Computed values

Re segregated at the Σ7 (21$\bar{3}$0)[0001] symmetric tilt grain boundary in hcp Ru, 1 solute atom per 0.61 nm²; DFT-PBEsol (remark: the same calculation in r2SCAN missed its lab check); impurity segregation energy from substitutional solution in bulk ruthenium, energetically most favourable site (negative if bound): -0.17 eV